DFT results

The Cu_Co-C_i pair in Co (#225) (separated by 1.93 Å, 4 host atoms adjacent to both, 5 Co around C, 108-site supercell) was studied in r²SCAN (remark: not checked against measurements; r2SCAN overstates cobalt's moment), where its binding energy (positive for attraction) equals -0.012 eV.
Cu on Zn's site in zinc-blende ZnS (F-43m) (charge -1, atom: Zn with 4 S at 2.30 to 2.35 Å, 3.8 Å from the defect) was studied in HSE06 ΔSCF on r2SCAN geometries (remark: such values missed their lab check, which had only other elements), where its EB(Zn 2p) − EB(Zn 2p, perfect crystal) equals -0.48 eV.
An O atom (in C4H13N2OZr; bonded to H and Zr) of the adsorbed product of the step O-Zr(NMe2)3* + H2O → O-Zr(NMe2)2(OH)* + HNMe2 (earlier: Zr(NMe2)4 binds at O-H and loses NMe2 as HNMe2) on hydroxylated monoclinic HfO2(-111), with 2.3 terminal OH and 2.3 bridging OH per nm² (coverage 0.76 per nm²) was studied in r2SCAN+rVV10 (remark: the product may have lower forms), where its r(O-H) equals 0.95 angstrom, its r(O-Zr) equals 1.96 angstrom and its perpendicular height above the outermost heavy atom of the adsorbate-free substrate equals 2.8 angstrom.
Within rev-vdW-DF2, SiHI₂ adsorbed on Si-terminated NiSi₂(111) with 15.6 × 10¹⁴ atoms/cm² of predeposited Si (periodic surface cell of 1.15 square nanometres) (remark: the surface itself rearranges; the layer rearranges into a lower form than its reference) is found to have a shortest bond from adsorbate Si to surface Si of 2.35 angstrom, an intra-adsorbate I–Si bond length of 2.48 angstrom and an intra-adsorbate Si–H bond length of 1.49 angstrom.